bare TiSi$_2$ (001) substrate (C54 phase), surface Ti atom (bonded to 8 Si, and to Cl of the adsorbate; level with the adsorbate-free surface's top heavy atom; one of 3 alike) beside reacted SiHCl3 (split into Cl2HSi (on Si and Ti) and Cl (on Ti)), adsorbed at a surface density of 0.64 × 10¹⁴ per cm² by r²SCAN+rVV10 (remark: the thin slab distorts; the surface is metastable, as it has a lower form; other products may be lower) → shortest bond length Ti-Si 2.56 Å, longest bond length Ti-Si 2.94 Å, bond length Ti-Cl (to the adsorbate) 2.63 Å